Simulation summary

O diffusion along the Σ19 (116)[1-10] symmetric tilt grain boundary in bcc Mo by PBEsol (remark: the same calculation in r2SCAN missed its lab check) => segregation energy relative to the most stable site in bulk Mo (negative = favourable) -2.64 eV